Calculated properties

α-cristobalite SiO₂(101) surface with 4.9 single silanol groups per nm², band of the O-H stretch of weakly hydrogen-bonded OH bonded to Si (the higher in wavenumber of 2 such; one mode per cell) at the reacting site after the step Mg-O-H* + HfCl4 → Mg-O-HfCl3* + HCl (earlier: MgCp2 binds at O-H and loses Cp as CpH, then H2O replaces the grafted group's Cp with OH, releasing CpH), cell area 1.6 nm² by PBEsol (remark: such values missed their lab check in r2SCAN+rVV10; the product may have lower forms) -> band position (harmonic approximation) 3646 1/cm
carbon in Fd-3m, #227, C vacancy next to substitutional O (V_C–O_C), minimum-energy configuration at every charge state by HSE06 (remark: the spin is unsure) -> relaxation volume (charge state -1, electron reservoir at the VBM) 2.3 Å^3, relaxation volume ΔV_rel of the -1 charge state, Fermi energy at the conduction band edge 1.4 Å^3, lowest (most negative or least positive) strain derivative of the formation energy among defect orientations, (001) biaxial tension, charge state -1, Fermi level at the valence band maximum -163 meV/%, (dE_f/dε_∥)_max over orientations, (001) biaxial strain, tension positive, q = -1, EF = E_VBM -24 meV/%, strain derivative of the defect formation energy for uniaxial stress along [110] (tensile strain positive), charge state -1, EF at the VBM, minimum over defect orientations -129 meV/%, max ∂E_form/∂ε for [110] uniaxial stress, tension positive, maximum taken over orientations, charge state q = -1, εF = VBM 73 meV/%
nickel monoaluminide in Pm-3m, #221, randomly distributed S_Al substitutional defects, 11.8 defects per 100 lattice sites, i.e. 24% of the Al sublattice by PBEsol (remark: the lattice partly rebuilt itself on relaxing; not fully relaxed) -> density ρ 5.91 g/cm3, volumetric strain with respect to the ideal crystal with an equal number of sites (error bar of at least 0.5 percentage points) 4.6 %
NH₂ adsorbed on the Al(CH₃)-precovered (6.6 nm⁻²), Al/Co-terminated CoAl(110) surface, surface cell area 0.91 nm² by optB88-vdW//rev-vdW-DF2 (remark: the same calculation in rev-vdW-DF2 missed its lab check on clean surfaces; the layer rearranges into a higher form than its reference, and a lower one may exist) -> formation energy ΔEf with respect to gaseous NH₃ and H₂ 0.09 eV, change in adsorption energy relative to the clean surface (positive = weaker binding) 0.75 eV
amorphous mixed oxide of indium, gallium and zinc in the atomic proportions 1:3:6, O atom (bonded to 2 Ga and 1 Zn; to 1 Ga and 2 Zn without the defect; 2.42 Å from the defect) at interstitial H (charge -1; as H on metal; nearest metals Zn at 1.6 Å, Zn at 1.7 Å, Zn at 2.9 Å, Zn at 3.1 Å and Zn at 3.2 Å) by HSE06 on r²SCAN geometries (remark: such values missed their lab check; a learned potential made the glass; usually not the lowest form at this charge; includes a lasting rearrangement of the glass) -> ¹⁷O quadrupole coupling C_Q (eQV_zz/h) 5.08 MHz
CoH(PF₃)₄* → Co(PF₃)₄* + H* over Si-terminated CoSi₂(111) in the presence of 4.0 CH₃ per nm², surface cell area 1.49 nm² by RPBE//rev-vdW-DF2 (remark: the saddle has no imaginary mode on a rigid slab) -> TS energy vs. gas-phase reactant 1.29 eV, transition-state energy relative to that on the clean surface, both referenced to the gas phase -0.30 eV
anatase titanium(IV) oxide, Y at the Ti position next to Al at the Ti position (Y_Ti–Al_Ti), charge 0, atom: Al with 6 O at 1.80 to 2.02 Å, part of the defect by PBEsol ΔSCF on r²SCAN geometries (remark: such values missed their lab check, which had only other elements) -> Al 2p core-level shift with respect to Al_Ti in the -1 charge state 0.35 eV
decomposition of N₂O* into N₂* and O* over Ru(0001) with MeCp preadsorbed at 1.9 × 10¹⁴ cm⁻², surface cell area 1.59 nm² by harmonic transition-state theory on rev-vdW-DF2 (remark: this method missed its lab check on clean surfaces' barriers) -> base-10 logarithm of the forward reaction rate constant in s⁻¹ at 200 °C 11.5, base-10 logarithm of the forward reaction rate constant in s⁻¹ at 300 °C 11.8, base-10 logarithm of the forward reaction rate constant in s⁻¹ at 400 °C 12.1, log10 of the backward rate constant in site⁻¹ s⁻¹ at 300 °C and unit coverages -12.4, log10 of the reactive sticking coefficient at 300 °C, neglecting site blocking by the layer 0.0
reaction Ni(CH2CHCH2)Cp(g) + 4 SiH2I2(g) → NiSi2(s) + CpH(g) + 2 SiI4(g) + 3/2 C2H2(g) + 9/2 H2(g) by optB88-vdW//rev-vdW-DF2 (remark: this method missed its lab check, putting depositions too far uphill) -> reaction energy (electronic) 1.69 eV, ΔG_rxn (200 °C, each gas at 1 bar) -0.69 eV, ΔG_rxn (300 °C, each gas at 1 bar) -1.12 eV, ΔG_rxn (400 °C, each gas at 1 bar) -1.55 eV
corundum (aluminum(III) oxide), Ta interstitial (Taᵢ), charge -1, spin 1, about C1 symmetry, nucleus: O with 4 Al at 1.78 to 1.90 Å, part of the defect, 2.94 Å from the atom with the most spin by HSE06 (remark: this charge is never the stable one; the ground state is unsure) -> isotropic hyperfine interaction with the oxygen-17 nucleus -11.2 MHz, axial component of the ¹⁷O hyperfine tensor, (A∥ − A_iso)/2 -2.76 MHz, ¹⁷O quadrupole coupling constant -2.07 MHz, EFG asymmetry parameter η 0.85, ∫(ρ↑ − ρ↓) dV over the atom's Voronoi cell 0.048 electrons, s-projected spin magnetization within the atom's PAW sphere 0.003 electrons
Si in Fd-3m, interstitial Zr at the 90° Shockley partial, Burgers vector 1/6⟨112⟩, line along ⟨110⟩, glide plane (111), core structure: glide set, with the double-period reconstruction, one defect per 15.4 Å of line by HSE06 on r²SCAN geometries (remark: not checked against measurements) -> charge transition level ε(+1/0) in the bulk, relative to the VBM 0.95 eV, charge transition level ε(0/-1) in the bulk, relative to the VBM 1.07 eV
reaction RhCp(CO)2* + O* → Rh(CO)2* + cyclo[CH(O)CHCHCHCH]* on Rh(100) by harmonic transition-state theory on optB88-vdW//rev-vdW-DF2 (remark: the same calculation in rev-vdW-DF2 missed its lab check on barriers; an adsorbate's ring lies on the surface, and has nearly left its metal; the path's real top is probably higher; only an estimate, as no saddle converged) -> lg(kf/s⁻¹) at 200 °C, site-normalised, unit coverages 0.1, lg(kf/s⁻¹) at 300 °C, site-normalised, unit coverages 2.3, lg(kf/s⁻¹) at 400 °C, site-normalised, unit coverages 3.7
Si at the coincidence interface of Cu(001) with TiN(001), substituting for Cu 3.3 Å from the interface plane, one solute atom per 0.83 nm², matched at 13:9 surface cells, rotated by 33.7°, TiN strained by 1.5% and 1.5% by r2SCAN (remark: not checked against measurements; an idealized interface, with no sites tried inside the TiN) -> E_seg vs. substitutional solute in bulk Cu (E_seg < 0: segregation favored) -0.20 eV
amorphous La2Si2O7, one Kr atom, at one cell's lowest site, centred 2.25 Å from the nearest atom of the undisturbed glass, closest contact Kr to O 2.88 Å, at rest by r²SCAN+rVV10 (remark: a learned potential made the glass; bonds of the glass change) -> ω_harm of the guest (highest mode, fixed host) 130 1/cm, harmonic wavenumber ν̃ of the 2nd highest guest mode in a rigid glass matrix 110 1/cm, 3rd highest harmonic vibrational wavenumber of the guest in the rigid glass 50 1/cm
β-Si₃N₄(0001) covered with NH₂ (6.0 nm⁻²) and NH (6.0 nm⁻²), band of the twist of NH2 bonded to Hf and Si (mixed with the rock of NH2 bonded to Hf and Si; one mode per cell) at the reacting site before the step N-Hf(NH2)(NEtMe)2* + NH3 → N-Hf(NH2)2(NEtMe)* + HNEtMe (earlier: Hf(NEtMe)4 binds at N-H and loses NEtMe as HNEtMe, then NH3 replaces the grafted group's NEtMe with NH2, releasing HNEtMe), cell area 1.5 nm² by PBEsol (remark: not checked against measurements) -> IR intensity per cell with the field normal to the surface 1.0 km/mol
wurtzite AlN in P63mc, Mg on Al's site next to Si on Al's site, charge +1, spin 1/2, about C1 symmetry, nucleus: Al with 4 N at 1.89 to 1.90 Å, 2.87 Å from the atom with the most spin by DD-PBE0 on HSE06 geometries (remark: the sign means little, as η is near 1) -> ²⁷Al quadrupolar coupling constant 1.06 MHz
monoclinic gallium sesquioxide, vacancy on the Ga sublattice next to Ca at the Ga position (V_Ga–Ca_Ga), charge -1, spin 1/2, on the Ga site with 4 O at a mean 1.84 Å and the Ga site with 6 O at a mean 2.00 Å, about C1 symmetry, nucleus: Ga with 6 O at 1.93 to 2.18 Å, 2.18 Å from the atom with the most spin by r²SCAN on HSE06 geometries -> CQ(⁶⁹Ga) 21.2 MHz, ∫(ρ↑ − ρ↓) dV over the atom's Voronoi cell 0.001 electrons
nickel, migration of the C interstitial, path: the lowest for long-range travel by PBEsol (remark: the same calculation in RPBE missed its lab check) -> migration volume (positive if pressure raises the barrier) 2.6 Å^3, minimum ∂Em/∂ε_biax over orientations, (111) plane, tensile strain positive -63 meV/%, strain derivative of the migration barrier for biaxial strain in the (111) plane (tensile positive), maximum over orientations -48 meV/%, change in migration barrier per unit tensile strain, uniaxial stress along [100] -10 meV/%
bare monoclinic ZrO2(-111), N atom (bonded to 2 C and Ti, and to Zr of the surface; one of 2 alike) of intact adsorbed Ti(NMe2)4, coverage 0.75 per nm² by r²SCAN+rVV10 -> bond distance R(N–C) 1.46 angstrom, bond distance R(N–Ti) 2.13 angstrom, d(N–Zr_surf) 2.29 angstrom, Δz above the uppermost heavy atom of the adsorbate-free surface 1.4 angstrom
hydroxylated monoclinic HfO2(-111), with 2.3 terminal OH and 2.3 bridging OH per nm², reaction O-H* + SiH3Me → O-SiH2Me* + H2 (first ligand exchange), 1.31 nm² cell by r²SCAN+rVV10 -> highest occupied level of the slab relative to the vacuum level before the reaction -7.02 eV, energy of the slab's lowest unoccupied state relative to the vacuum level before reaction -2.18 eV, post-reaction HOMO level of the slab relative to E_vac (any gaseous by-product removed) -6.77 eV, energy of the slab's lowest unoccupied state relative to the vacuum level after reaction and removal of any gas-phase product -2.12 eV
In(NH₂)₂(NH₃)-NHIn(NH₂)₂(NH₃) cluster model of InN at the intermediate of its aqueous In-N bond cleavage by HF with H₃O⁺, 3 further explicit waters, etchant at 1 mol/L, its parts already together, a path on which the metal first binds the new group; at this point: with the bond whole and a new group other than water on the metal by ωB97M-V/SMD//B3LYP-D4 -> Wiberg bond index of the In–N bond to the leaving group 0.45, IAO-derived charge of the indium center 1.53 e, leaving-nitrogen IAO charge -1.00 e
H-terminated Ge(001)-(2×1), reaction SnCl4(g) + H* → SnCl3* + HCl(g) (exchange with a surface group; the two bonds swap partners) at a surface Sn atom next to Ge, 2.56 nm² surface cell by transition-state theory on rev-vdW-DF2//r²SCAN+rVV10 (remark: not checked against measurements) -> log10(rate/s⁻¹) per free site from the gas at 1 Torr, 300 °C -3.3, log10(rate/s⁻¹) per free site from the gas at 1 Torr, 400 °C -2.5, log10(rate/s⁻¹) per free site from the gas at 1 Torr, 500 °C -1.8, log10 k (s⁻¹) for barrier crossing from the adsorbed state, 300 °C 5.3, log10 k (s⁻¹) for barrier crossing from the adsorbed state, 400 °C 6.5, log10 k (s⁻¹) for barrier crossing from the adsorbed state, 500 °C 7.4
adsorbate-free Mo(110), band of the antisymmetric stretch of H bonded to Mo and Si (mixed with the symmetric stretch of H bonded to Mo and Si; the higher in wavenumber of 2 such; one mode per cell) at the reacting site before the step SiH2Cl* → SiH2* + Cl* (earlier: SiH2Cl2 dissociates at its bond to Cl), cell area 1.1 nm² by PBEsol (remark: such values missed their lab check in r2SCAN+rVV10) -> band position (harmonic approximation) 1122 1/cm
zinc blende SiGe, Zn interstitial (Znᵢ), an ordered alloy, charge +1, spin 1/2, about Td symmetry, nucleus: Si with 4 Ge at 2.40 Å, 9.91 Å from the atom with the most spin, mean of 12 alike by PBEsol on HSE06 geometries (remark: another electronic state than HSE06's; not a gapped ground state in this method; the isotropic part lacks core polarization) -> ²⁹Si isotropic hyperfine coupling constant 0.09 MHz, axial component b of the ²⁹Si hyperfine tensor (A∥ = a + 2b) 0.01 MHz
amorphous mixed oxide of indium, gallium and zinc in the atomic proportions 10:1:1, In atom (bonded to 5 O at 2.04 to 2.19 Å), undefected host, quenched structure no. 7 by LAK on r²SCAN geometries (remark: such values missed their lab check, which had only other elements; a learned potential made the glass) -> ¹¹⁵In NMR quadrupolar coupling parameter C_Q 275 MHz
gas-phase dissociation Cr(CO)4(SMe2) → Cr(CO)3(SMe2) + CO by PBE0-D3(BJ)//ωB97X-D3(BJ) (remark: not checked against measurements) -> BDE at 0 K 1.86 eV
In_i near the a-HfO₂/a-InGaZn₄O₇ interface, 6.0 Å into the amorphous HfO2 from interface 1, bonded to 6 O at charge +3, bonded to 1 Hf + 3 O at charge +1 by HSE06 (remark: one site in one model; this method missed its lab check) -> isotropic In-115 hyperfine coupling constant of the atom with the largest spin density, charge state +2 8390.8 MHz
short-circuited metal-ferroelectric-metal capacitor of P4mm PbZr₀.₅Ti₀.₅O₃(001) with LaO-terminated LaNiO₃(001) as the metal, 17 cation planes thick, ending in (Zr,Ti)O2, ordered alloy, cubic perovskite LaNiO3 strained to fit the film, abrupt single-domain model, planes counted from the interface that the polarization points away from by r²SCAN+rVV10 (remark: not checked against measurements; the electrode is strained by up to 5.1%) -> out-of-plane polar displacement of cations relative to anions in cation layer 13 0.29 angstrom, out-of-plane polar displacement of cations relative to anions in cation layer 14 0.38 angstrom, out-of-plane polar displacement of cations relative to anions in cation layer 15 0.28 angstrom, out-of-plane polar displacement of cations relative to anions in cation layer 16 0.39 angstrom, out-of-plane polar displacement of cations relative to anions in cation layer 17 0.25 angstrom
amorphous mixed oxide of indium, gallium and zinc in the atomic proportions 1:1:4, O atom (bonded to 4 Zn; 2.99 Å from the defect) at an O vacancy (charge +2; the missing O was bonded to 1 In, 1 Ga and 2 Zn; nearest metals Zn at 2.6 Å, In at 2.6 Å, Ga at 2.7 Å, Zn at 2.8 Å and Ga at 3.2 Å) by HSE06 on r²SCAN geometries (remark: such values missed their lab check; a learned potential made the glass) -> ¹⁷O quadrupole coupling C_Q (eQV_zz/h) 1.99 MHz
(10-10)-oriented GaN with an otherwise clean surface and +1.5% in-plane biaxial strain, reaction H* + H* → H2(g) (recombinative desorption) at two bonded surface atoms (Ga-H and N-H), 1.35 nm² surface cell by ωB97M-V//r²SCAN+rVV10 (remark: r2SCAN+rVV10 missed its lab check on barriers) -> activation energy 2.64 eV, ΔE‡_rev (adsorbed products) 0.82 eV
SiHMe3 adsorbed on hydroxylated bixbyite Y2O3(111), with 3.1 bridging OH per nm², coverage 0.52 per nm², reacted: split into SiC3H9 (on O) and H (on Y), 1 Si-H bond opened by r²SCAN+rVV10 (remark: not checked against measurements; other products may be lower) -> reactive adsorption energy relative to the gas-phase molecule (negative = exothermic) -1.29 eV
amorphous Ga-Zn oxide (Ga:Zn = 1:1), Ga atom (bonded to 4 O; to 5 O without the defect; 3.09 Å from the defect) at an O vacancy holding one H (charge +1; as H on metal; the missing O was bonded to 1 Ga and 3 Zn; nearest metals Ga at 1.9 Å, Zn at 2.1 Å, Zn at 2.7 Å, Ga at 2.8 Å and Zn at 3.1 Å) by r2SCAN (remark: such values missed their lab check; a learned potential made the glass) -> C_Q(⁷¹Ga) 25.0 MHz, EFG asymmetry parameter η 0.23